{"formula": "orthorhombic NiCoFe4", "sg": "Amm2, No. 38", "case": "+1.5% [010]/[100] shear strain", "xc": "DFT-PBE", "density of states within about 0.2 eV of the Fermi level [states/eV per atom]": 0.921, "spin polarisation near the Fermi level [%]": -63.85, "largest spin moment on one atom [μB]": 2.744, "energy relative to the unstrained cell [meV/atom]": 0.994, "shear stress [GPa]": 1.800}